Calculated properties

Au2Be [I4/mmm, tetragonal], r2SCAN structure by HSE06 + Boltzmann transport with a constant mean free path (remark: not checked against measurements) -> orbital magnetoresistance with the field perpendicular to the current (three-axis average, field × mean free path = 100 T nm) 1.3 %, orbital magnetoresistance with the field perpendicular to the current (three-axis average, field × mean free path = 1000 T nm) 28 %, relative resistivity change from orbital motion in a longitudinal magnetic field, averaged over three axes at Bℓ = 100 T nm 0.45 %, relative resistivity change from orbital motion in a longitudinal magnetic field, averaged over three axes at Bℓ = 1000 T nm 8.1 %
Hg [P6/mmm], r2SCAN structure by LAK + Boltzmann transport with a constant mean free path (remark: not checked against measurements; the lattice has imaginary phonons at 295 K in one or more functionals) -> orbital magnetoresistance with the field perpendicular to the current (three-axis average, field × mean free path = 100 T nm) 1.1 %, orbital magnetoresistance with the field perpendicular to the current (three-axis average, field × mean free path = 1000 T nm) 43 %, relative resistivity change from orbital motion in a longitudinal magnetic field, averaged over three axes at Bℓ = 100 T nm 0.15 %, relative resistivity change from orbital motion in a longitudinal magnetic field, averaged over three axes at Bℓ = 1000 T nm 4.9 %